a rearranged form of bare monoclinic HfO2(001), after adsorbing 0.9 HBr per nm², 1.05 nm² cell by r2SCAN+rVV10 => highest occupied level of the slab's upper half (relative to vacuum) -7.74 eV, lowest unoccupied level of the slab's upper half (relative to vacuum) -2.89 eV
initially bare amorphous InGaZnO₄ surface at hydrogen coverage of 6.9 atoms nm⁻², 1.16 nm² cell by HSE06//r2SCAN+rVV10 (remark: a rebuilt layer, which a real surface needn't reach; one patch of a glass that a learned potential made) => highest occupied level of the slab's upper half (relative to vacuum) -6.28 eV, lowest unoccupied level of the slab's upper half (relative to vacuum) -3.48 eV
rearranged form of bare β-Si3N4(0001), after replacing 2 N by 3 O at 2.0 places per nm², 1.50 nm² cell by r2SCAN+rVV10 (remark: a rebuilt layer, which a real surface needn't reach) => highest occupied level of the slab's upper half (relative to vacuum) -6.63 eV, lowest unoccupied level of the slab's upper half (relative to vacuum) -2.94 eV